Compound & Symmetry & System & Method & Remark & Result \\
\hline
Pt (platinum) & Fm-3m & freestanding (111) thin film (t = 0.68 nm), 3 atomic planes, ordered array of 7.5 F adatoms per nm² on the upper surface, at 300 K, current flow in the [1-21] direction & r2SCAN on rescaled PBEsol geometries & not checked against measurements & ballistic conductance per unit width 13.9 G₀/nm; ballistic conductance per unit cross-sectional area 1.58 ×10¹⁵ S/m²; ballistic conductance per unit area normalised by its bulk value 0.768; fraction of bulk conductivity at the same constant scattering time 0.646; G$_{bal}$/G$_{bal}$,clean along the same crystal direction 0.925 \\
OsAl & Pm-3m & freestanding (110) thin film (t = 1.06 nm), 5-layer slab at 300 K, current in the [1-10] direction & DFT (r2SCAN) & not checked against measurements & ballistic conductance per unit width at E − E$_{F}$ = -0.2 eV 13.5 G₀/nm; ballistic conductance per unit width at E − E$_{F}$ = -0.1 eV 13.8 G₀/nm; ballistic conductance per unit width at E − E$_{F}$ = +0.1 eV 11.8 G₀/nm; ballistic conductance per unit width at E − E$_{F}$ = +0.2 eV 11.3 G₀/nm \\
TaP (tantalum phosphide) & I4$_{1}$md & freestanding (001) thin film (t = 0.57 nm), 4 atomic planes, different top and bottom terminations (top: Ta), ordered array of 9 F adatoms per nm² on the upper surface, at 300 K, current flow in the better-conducting in-plane ⟨100⟩ direction & DFT (r2SCAN) & not checked against measurements & ballistic conductance per unit width at E − E$_{F}$ = -0.2 eV 6.05 G₀/nm; ballistic conductance per unit width at E − E$_{F}$ = -0.1 eV 5.56 G₀/nm; ballistic conductance per unit width at E − E$_{F}$ = +0.1 eV 6.06 G₀/nm; ballistic conductance per unit width at E − E$_{F}$ = +0.2 eV 5.28 G₀/nm \\
HfN & Fm-3m & free-standing 1.35 nm thick (100) film, 6 atomic layers, 300 K, current along [011] & PBEsol on rescaled r2SCAN geometries & not checked against measurements & ballistic conductance per unit width 16.1 G₀/nm; ballistic conductance per unit cross-sectional area 0.926 ×10¹⁵ S/m²; ballistic conductance per unit area normalised by its bulk value 0.792; fraction of bulk conductivity at the same constant scattering time 0.731 \\
TiSi2 & Fddd & free-standing 0.87 nm thick (111) film, with a the shortest axis and c the longest, 14 atomic layers, both faces Si-terminated and cut 0.28 Å above the next Si layer, with 4.4 Cl atoms/nm² adsorbed in an ordered layer on the top face, 300 K, current along [10-1] & DFT (r2SCAN) & not checked against measurements & ballistic conductance per unit width at E − E$_{F}$ = -0.2 eV 4.00 G₀/nm; ballistic conductance per unit width at E − E$_{F}$ = -0.1 eV 3.69 G₀/nm; ballistic conductance per unit width at E − E$_{F}$ = +0.1 eV 4.32 G₀/nm; ballistic conductance per unit width at E − E$_{F}$ = +0.2 eV 4.11 G₀/nm \\
TaC (tantalum carbide) & Fm-3m & freestanding (110) thin film (t = 1.74 nm), 11-layer slab at 300 K, current in the [1-10] direction & PBEsol + non-self-consistent spin-orbit coupling on rescaled r2SCAN geometries & not checked against measurements & ballistic conductance per unit width 14.0 G₀/nm; ballistic conductance per unit cross-sectional area 0.626 ×10¹⁵ S/m²; ballistic conductance per unit area normalised by its bulk value 0.579; fraction of bulk conductivity at the same constant scattering time 0.312 \\
Cu$_{2}$Al$_{3}$ & P-3m1 & freestanding (10-10) thin film (t = 1.84 nm), 16 atomic planes, both outermost planes Al, [1-210] transport at 300 K & PBEsol on rescaled r2SCAN geometries & not checked against measurements & ballistic conductance per unit width at E − E$_{F}$ = -0.2 eV 14.0 G₀/nm; ballistic conductance per unit width at E − E$_{F}$ = -0.1 eV 13.7 G₀/nm; ballistic conductance per unit width at E − E$_{F}$ = +0.1 eV 14.7 G₀/nm; ballistic conductance per unit width at E − E$_{F}$ = +0.2 eV 14.3 G₀/nm \\
NbAs (niobium arsenide) & I4$_{1}$md & freestanding (112) thin film (t = 0.68 nm), 6-atomic-layer slab with inequivalent surfaces, ordered O overlayer adsorbed on the Nb-terminated top at a coverage of 3.2 atoms nm⁻², current in the [11-1] direction at 300 K & PBEsol + non-self-consistent spin-orbit coupling on rescaled r2SCAN geometries & not checked against measurements; functionals differ widely on its moments & ballistic conductance per unit width 2.34 G₀/nm; ballistic conductance per unit cross-sectional area 0.269 ×10¹⁵ S/m²; ballistic conductance per unit area normalised by its bulk value 9.39; fraction of bulk conductivity at the same constant scattering time 5.95 \\
TaN (tantalum nitride) & Fm-3m & freestanding (111) thin film (t = 0.38 nm), 3 atomic planes, both outermost planes Ta, [10-1] transport at 300 K & DFT (r2SCAN) & not checked against measurements & ballistic conductance per unit width at E − E$_{F}$ = -0.2 eV 5.05 G₀/nm; ballistic conductance per unit width at E − E$_{F}$ = -0.1 eV 5.35 G₀/nm; ballistic conductance per unit width at E − E$_{F}$ = +0.1 eV 5.82 G₀/nm; ballistic conductance per unit width at E − E$_{F}$ = +0.2 eV 6.04 G₀/nm \\
MoP (molybdenum phosphide) & P-6m2 & freestanding (10-10) thin film (t = 1.12 nm), 8-atomic-layer slab with inequivalent surfaces, ordered O overlayer adsorbed on the P-terminated top at a coverage of 9.7 atoms nm⁻², current in the [0001] direction at 300 K & RPBE on rescaled r2SCAN geometries & not checked against measurements & ballistic conductance per unit width at E − E$_{F}$ = -0.2 eV 7.34 G₀/nm; ballistic conductance per unit width at E − E$_{F}$ = -0.1 eV 7.31 G₀/nm; ballistic conductance per unit width at E − E$_{F}$ = +0.1 eV 6.97 G₀/nm; ballistic conductance per unit width at E − E$_{F}$ = +0.2 eV 6.73 G₀/nm \\
Os (osmium) & P6$_{3}$/mmc & freestanding (11-20) thin film (t = 3.01 nm), 22-layer slab at 300 K, current in the [1-100] direction & RPBE on rescaled r2SCAN geometries & not checked against measurements; functionals differ widely on its moments & ballistic conductance per unit width 24.8 G₀/nm; ballistic conductance per unit cross-sectional area 0.633 ×10¹⁵ S/m²; ballistic conductance per unit area normalised by its bulk value 0.566; fraction of bulk conductivity at the same constant scattering time 0.247; majority-spin ballistic conductance fraction G$_{maj}$/(G$_{maj}$ + G$_{min}$) 50 % \\
Pt$_{2}$Al$_{3}$ & P-3m1 & freestanding (01-12) thin film (t = 0.85 nm), 12-layer slab at 300 K, current in the [2-1-10] direction & RPBE on rescaled r2SCAN geometries & not checked against measurements & ballistic conductance per unit width at E − E$_{F}$ = -0.2 eV 5.27 G₀/nm; ballistic conductance per unit width at E − E$_{F}$ = -0.1 eV 5.56 G₀/nm; ballistic conductance per unit width at E − E$_{F}$ = +0.1 eV 5.36 G₀/nm; ballistic conductance per unit width at E − E$_{F}$ = +0.2 eV 4.31 G₀/nm \\
AuAl2 & Fm-3m & free-standing 1.73 nm thick (111) film, 15 atomic layers, both faces Al-terminated and cut 0.87 Å above the next Au layer, 300 K, current along [1-21] & DFT (r2SCAN) & not checked against measurements & ballistic conductance per unit width 13.9 G₀/nm; ballistic conductance per unit cross-sectional area 0.623 ×10¹⁵ S/m²; ballistic conductance per unit area normalised by its bulk value 0.842; fraction of bulk conductivity at the same constant scattering time 0.692 \\
TaSi$_{2}$ (tantalum disilicide) & P6$_{2}$22 & freestanding (10-11) thin film (t = 1.13 nm), 29 atomic planes thick, silicon outermost on each side, initially 0.67 Å from the silicon plane beneath, conduction along [1-210] at 300 K & PBEsol on rescaled r2SCAN geometries & not checked against measurements & ballistic conductance per unit width 3.67 G₀/nm; ballistic conductance per unit cross-sectional area 0.253 ×10¹⁵ S/m²; ballistic conductance per unit area normalised by its bulk value 0.676; fraction of bulk conductivity at the same constant scattering time 0.329 \\
CuAl$_{2}$ (copper dialuminide) & I4/mcm & freestanding (101) thin film (t = 1.12 nm), 18 atomic layers thick, terminated on each side by Al 0.34 Å above the next Cu plane before relaxation, ordered top-side H adsorption at 4.3×10¹⁴ atoms/cm², [010] transport at 300 K & PBEsol on rescaled r2SCAN geometries & not checked against measurements & ballistic conductance per unit width 7.64 G₀/nm; ballistic conductance per unit cross-sectional area 0.526 ×10¹⁵ S/m²; ballistic conductance per unit area normalised by its bulk value 0.551; fraction of bulk conductivity at the same constant scattering time 0.321 \\
Au (gold) & Fm-3m & freestanding (111) thin film (t = 5 nm), 21-layer slab at 300 K, current in the [10-1] direction & DFT (r2SCAN) & not checked against measurements & ballistic conductance per unit width 57.4 G₀/nm; ballistic conductance per unit cross-sectional area 0.889 ×10¹⁵ S/m²; ballistic conductance per unit area normalised by its bulk value 0.985; fraction of bulk conductivity at the same constant scattering time 0.945 \\